Calculated properties

r2SCAN+U predicts that the iron molybdenum oxide FeMoO₄ in C2/m, no. 12 has a shear modulus of 54 GPa and an elastic modulus of 145 GPa.
r2SCAN predicts that the hafnium zirconium chromium carbide Hf₁₂Zr₃CrC₁₆ in Im3̄m, no. 229 has a shear modulus of 179 GPa and an elastic modulus of 430 GPa.
r2SCAN+U predicts that AgMo₂O₂(PO₄)(P₂O₇) in P2₁/c, no. 14 has a shear modulus of 34 GPa and an elastic modulus of 86 GPa.
r2SCAN+U gives the manganese iron rhodium oxide MnFe₃Rh₄O₁₂ in P6̄m2, no. 187 a shear modulus of 81 GPa and an elastic modulus of 217 GPa.
r2SCAN gives Hf₃C₂N in P3̄m1, no. 164 a shear modulus of 202 GPa and an elastic modulus of 479 GPa.
r2SCAN+rVV10 predicts that the magnesium mercury selenide MgHg₂Se₃ in Imm2, no. 44 has a shear modulus of 14 GPa and an elastic modulus of 38 GPa.
r2SCAN+D4 predicts that GeSe in R3̄m, no. 166 has a shear modulus of 20 GPa and an elastic modulus of 49 GPa.
r2SCAN predicts that the calcium magnesium molybdenum nitride CaMgMo₂N₄ in P6₃/mmc, no. 194 has a shear modulus of 175 GPa and an elastic modulus of 426 GPa.
r2SCAN gives the tungsten germanide W₇Ge in Im3̄m, no. 229 a shear modulus of 83 GPa and an elastic modulus of 227 GPa.
r2SCAN predicts that intermetallic PaHfW in P3m1, no. 156 has a shear modulus of 51.5 GPa and an elastic modulus of 138 GPa.
r2SCAN+rVV10 gives Mn(SH)Br in Pmn2₁, no. 31 a shear modulus of 21 GPa and an elastic modulus of 54 GPa.
r2SCAN+U predicts that Mg2VO3 in P-3m1 has a shear modulus of 125 GPa and an elastic modulus of 303 GPa.